LDA predicts that La1 Ni4 Si1 (Cmmm) has a N(E) within ~0.2 eV of EF of 0.601 states/eV per atom.

HSE06+D3(BJ) gives tin diselenide (R3m) a calculated electronic band gap of 0.00 eV. As measured, SnSe2 (phase not stated) has a band gap of 1.0 eV (single crystal, indirect, forbidden transitions, optical absorption).

vdW-DF-cx gives Hf1 Pt1 S8 V2 (C2/m) a N(E) within ~0.4 eV of EF of 0.452 states/eV per atom, a spin polarization near the Fermi level of 50.17 % and a largest on-site spin moment of 0.953 Bohr magnetons.

PET-OMat-S (machine-learned potential) gives Ge4 Si3 Sn1 (Pm) an atomic volume of 23.8 Å^3/atom.

r2SCAN predicts that Au2 Pd2 Sb1 Sn1 (I4mm) has a frequency of the lowest Γ-point optical mode (negative values denote imaginary frequencies) of 50.45 1/cm.

BLYP gives Mg4 Se5 Zn1 (R3m) an electron effective mass m* of 0.17 mₑ.

HSE06 gives HgMg3Se3Te (P3m1) (+1.2% biaxial strain in the (11-20) plane) a cell parameter a of 4.376 Å, a c-axis length of 14.16 Å, a mass density of 4.568 g/cm³, an average nearest-neighbor distance of 2.638 Å, a shortest Hg–neighbor distance in the first coordination shell of 2.680 Å and a maximum first-shell bond length around mercury of 2.779 Å.

r2SCAN predicts that Al2 B2 Ga1 P5 (Cm) (uniaxial [010] strain of +1.5%) has an atomic volume of 16.8 Å^3/atom.

LDA gives D022 VPt3 (+2% (100) biaxial strain) a N(E) within ~0.2 eV of EF of 1.004 states/eV per atom, a mean magnitude of the group velocity on the Fermi surface of 2.984 10⁵ m/s, a spin polarization near the Fermi level of 18.33 % and a largest on-site spin moment of 0.408 Bohr magnetons. In experiments on unstrained VPt3 (phase not stated), the ordered moment is 1 μB (for V, 1.7 K, atomically ordered).

HSE06 predicts that C2 Ta1 Y1 (R-3m) (remark: without LO-TO splitting) has a highest optical phonon frequency at Γ of 699 1/cm.

PBEsol predicts that Sr2PtCu (R3m) (on the lattice of Sr2NiCu) has an average nearest-neighbor distance of 2.757 Å and a ⟨d⟩ from the Pt site to its 3 NNs of 2.398 Å.

PBEsol predicts that MoZr2N (C2/m) has an atomic volume of 16.2 Å^3/atom.

mBEEF gives La2 Mg1 Y1 (I-4m2) an atomic volume of 31.9 Å^3/atom.

PBEsol gives As1 P7 Sr5 (Cm) a frequency of the lowest Γ-point optical mode (negative values denote imaginary frequencies) of 57.86 1/cm.

r2SCAN gives In2C3N6 (C2/m) (+1.5% uniaxial strain along [100]) a calculated electronic band gap of 1.26 eV.

PBEsol predicts that Na1 Rb1 S2 Zn1 (C2/c) (under +3.6% shear between [010] and [100]) has an elastic strain energy of 1.347 meV/atom and a shear stress of 0.479 GPa.